DFT results

| formula | space group | case | method | remark | result |
|---|---|---|---|---|---|
| wurtzite AlN | P63mc | Pd on Al's site | r2SCAN with HSE06 band edges | - | zero-phonon energy for electron capture at a centre of charge 0 2.82 eV; lattice relaxation energy for electron capture by the 0 charge state 0.54 eV; average phonon energy ⟨ħω⟩ for electron trapping at a defect of charge 0 85 meV; lower bound on the HR factor for electron capture at charge 0 6.4; classical ΔEb for nonradiative electron capture at charge 0 2.38 eV; free-to-bound emission linewidth at room temperature (electron capture in charge state 0) 0.52 eV |
| polar orthorhombic zirconia | - | Zr-site vanadium | DD-RSH-CAM | this method missed its lab check on levels | zero-phonon energy for electron capture at a centre of charge 0 3.76 eV; lattice relaxation energy for electron capture by the 0 charge state 1.76 eV; average phonon energy ⟨ħω⟩ for electron trapping at a defect of charge 0 76 meV; lower bound on the HR factor for electron capture at charge 0 23.2; classical ΔEb for nonradiative electron capture at charge 0 0.57 eV; PL peak position for radiative electron capture by the 0 charge state 2.00 eV |
| tetragonal perovskite barium titanate | - | Ti-site Ga (Ga(Ti)) | r2SCAN with HSE06 band edges + a polaron self-interaction correction | the perfect host is probably unstable at 0 K; a charge may not be stable; this method missed its lab check on levels | zero-phonon energy for electron capture at a centre of charge 0 2.94 eV; lattice relaxation energy for electron capture by the 0 charge state 0.87 eV; average phonon energy ⟨ħω⟩ for electron trapping at a defect of charge 0 52 meV; lower bound on the HR factor for electron capture at charge 0 16.8; classical ΔEb for nonradiative electron capture at charge 0 1.22 eV; free-to-bound emission linewidth at room temperature (electron capture in charge state 0) 0.57 eV |
| 2H-tungsten diselenide | - | W-site La (La(W)) | r2SCAN+rVV10 with HSE06 band edges | the carriers may be the host's own; not converged with the cell's size; this method missed its lab check on levels | zero-phonon energy for electron capture at a centre of charge 0 1.04 eV |